With vdW-DF-cx, we obtain for Zr4CoNi3Ge4 [I-42m] a mean density of states in a window of roughly ±0.4 eV centred on E$_{F}$ of 0.716 states/eV per atom. With BLYP, we obtain for Ca2LuCo7P3 [I-4m2] a mean density of states in a window of roughly ±0.4 eV centred on E$_{F}$ of 1.109 states/eV per atom, a spin polarization P close to the Fermi level of -15.23 % and a largest local spin magnetic moment μ$_{spin}$ of 0.817 Bohr magnetons. With HSE06, we obtain for C$_{5}$Pb$_{3}$Si$_{4}$ [P3m1] a mean density of states in a window of roughly ±0.4 eV centred on E$_{F}$ of 0.207 states/eV per atom. With PBEsol, we obtain for SeV$_{3}$ [I-42m] (lattice fixed to that of V$_{3}$S) a mean density of states in a window of roughly ±0.4 eV centred on E$_{F}$ of 0.854 states/eV per atom.